Computed values

Ge₂Bi₂S₂Te₃ in R3m, neutral Te vacancy defect (next to 3 Ge), 36-atom host supercell / DFT (LDA) / calculated max. energy gap near E_F: 0.203 eV / calculated highest occupied to lowest unoccupied eigenvalue gap: 0.043 eV
wurtzite-kesterite ZnAg₂SiS₄, substitutional Mg on the Ag site (site 1 of 2), site fraction 1/8 / DFT-r2SCAN / lattice parameter along the a axis: 6.433 angstrom / unit cell dimension b: 6.583 angstrom / cell length c: 10.20 angstrom / average bond length at the dopant site (4 nearest neighbors): 2.495 angstrom / change in cell volume per atom: 1.032 %
MgAgZn2 in I4/mmm / DFT-r2SCAN / mean density of states in a window of roughly ±0.4 eV centred on E_F: 0.251 states/eV per atom
Al₂Co₂Ti in I4/mmm / DFT-r2SCAN / mean density of states in a window of roughly ±0.4 eV centred on E_F: 0.780 states/eV per atom / spin polarisation near the Fermi level: -40.81 % / maximum site-projected spin moment: 1.615 Bohr magnetons
Ir₂La₃ in R3̄ / DFT-HSE06 / mean density of states in a window of roughly ±0.4 eV centred on E_F: 0.638 states/eV per atom
Y₃MgN in Pm3̄m, neutral N vacancy defect, 40-atom simulation cell, with respect to the elemental phases / PET-OMat-S (machine-learned potential) / defect formation enthalpy ΔH_f: 4.01 eV
Rh2Pd3, (0001) film, about 11 Å thick ({111} on the underlying cubic axes), with Co for the outermost Rh / HISS / mean density of states in a window of roughly ±0.2 eV centred on E_F: 0.431 states/eV per atom / spin polarisation near the Fermi level: -49.23 % / maximum site-projected spin moment: 2.384 Bohr magnetons
BeLi₂GeSe₄ in I4̄ / DFT-PBEsol / elastic stiffness coefficient c33: 50.98 GPa / elastic stiffness coefficient c44: 28.90 GPa / highest Γ-point phonon frequency of the simulation cell: 497.4 cm⁻¹ / Poisson's ratio (Hill): 0.313 / longitudinal acoustic velocity (polycrystalline average): 4.069 km/s / transverse wave speed c_T in a polycrystalline solid: 2.125 km/s
high-pressure δ-vanadium(V) oxide, substitutional Ag on the vanadium site, site fraction 1/8 / PET-OMAD-S (machine-learned potential) / substitution energy: 10.40 eV
Y8Si3Ge5O28 in P1 / DFT (LDA) (remark: doubtful: it includes the strain energy of another functional's geometry) / formation energy referenced to the P43212 phases of Y₂Ge₂O₇ and Y₂Si₂O₇: 2.962 meV/atom
CdSO4 in Cmcm, F substituting for O (2-fold site), 1 in 24 / SCAN / calculated max. energy gap near E_F: 3.310 eV / calculated highest occupied to lowest unoccupied eigenvalue gap: 0.000 eV
WMo2S5Te, neutral S vacancy (site 5 of 5) in a sheet, 27-atom cell / DFT-HSE06 (remark: doubtful) / electron affinity χ: 4.00 eV
TaNbNi2Si2 in Pmn21 / DFT-HSE06 / formation energy: -0.78 eV atom⁻¹
open-framework silicon (Si24), Fe on a lattice site (site 1 of 3), site fraction 1/36 / DFT-r2SCAN / lattice parameter along the a axis: 3.819 angstrom / unit cell dimension b: 10.68 angstrom / cell length c: 12.69 angstrom / average bond length at the dopant site (4 nearest neighbors): 2.270 angstrom / change in cell volume per atom: -0.657 %
Cd₃MgPo₄ in I4̄2m, substitutional In on the Mg site, site fraction 1/4 / r2SCANh (remark: doubtful) / total spin moment per cell: 1 Bohr magnetons
Cu₂YSi₂ in I4/mmm, (100)-oriented surface, slab thickness = 3.9 Å / DFT-PBEsol / γ_surf: 1.78 J m-2
AlCuNiCo in F4̄3m, substitutional Ge on the Al site, site fraction 1/8 / PBEsol+DMFT / maximum dynamically screened moment of a d shell in the paramagnetic state: 0.317 Bohr magnetons / largest instantaneous d-electron local moment: 1.396 Bohr magnetons
InPt₂Sc₂ in P4/mbm, (101)-oriented surface, slab thickness = 12.1 Å / PET-OMat-S (machine-learned potential) / γ_surf: 1.26 J m-2
InRh₂Y₃ in P4/mmm / DFT (LDA) / mean density of states in a window of roughly ±0.2 eV centred on E_F: 0.570 states/eV per atom
beta-gallium telluride, substitutional Cu on the Te site, site fraction 1/16 / HSE06+D3(BJ) / calculated highest occupied to lowest unoccupied eigenvalue gap: 0.000 eV
tetragonal YC2 in I4/mmm, (001) surface, 6.1 Å film / DFT (LDA) (remark: doubtful: it includes the strain energy of another functional's geometry) / γ_surf: 1.29 J m-2
Au₄Ni in I4/m, (101)-oriented surface, slab thickness = 10.0 Å / AM05 / calculated band gap: 0.00 eV
Sn₆Pd₆Ca in C2/m, substitutional In on the Sn site (site 2 of 3), site fraction 1/12 / mBEEF (remark: doubtful: it includes the strain energy of another functional's geometry) / substitution energy: -0.10 eV
CrGeO₄ in I4₁md, (110)-oriented surface, slab thickness = 8.8 Å / DFT-PBEsol / E_vac − E_F: 6.48 eV